| Formula | Symmetry | Functional | Polycrystalline P-wave velocity [km/s] | Aggregate shear-wave velocity V$_{S}$ [km/s] | Debye temperature from elastic wave velocities [K] |
|---|---|---|---|---|---|
| AgPdSc$_{2}$ | Fm$\bar{3}$m | PET-OMAD-S (machine-learned potential) | 4.617 | 2.243 | 284.9 |
| Li2AgAsSe2S2 | Fmm2 | DFT-PBEsol | 3.654 | 1.696 | 203.6 |
| AuMgSb | F$\bar{4}$3m | SevenNet-l3i5 (machine-learned potential) | 3.308 | 1.305 | 153.8 |
| Ni$_{5}$Ir | C2/m | DFT-PBEsol | 5.651 | 2.993 | 446.9 |